Calculated properties

We ran PET-OMat-S (machine-learned potential) on orthorhombic Al₂GaAsSb₂ in Imm2, no. 44 (at 1.5 GPa) (remark: without LO-TO splitting) and found that its highest optical phonon frequency at Γ is 348 cm⁻¹.

When tetragonal Al₂Th₃ in P4/mbm, no. 127 (+3% biaxial strain in the (001) plane, other dimensions held) is calculated with PET-MAD-S 1.6 (machine-learned potential) (remark: without LO-TO splitting), the highest optical phonon frequency at Γ is 275 cm⁻¹.

We ran SevenNet-0+D3(BJ) (machine-learned potential) on La4AgGaO8 in C2/m (remark: without LO-TO splitting) and found that its highest optical phonon frequency at Γ is 611 cm⁻¹.

When Ga4Sb3P in P-43m is calculated with MACE-MPA-0 (machine-learned potential) (remark: without LO-TO splitting), the highest optical phonon frequency at Γ is 323 cm⁻¹.